{"compound": "Ga₃In₃SeS₂Te₃", "space_group": "P1", "method": "r2SCAN+D3(BJ)", "atomic volume [Å³ per atom]": 28.5}
{"compound": "HfRb₂F₄Cl₂", "space_group": "C2/m", "method": "TM", "formation enthalpy [eV per atom]": -3.05}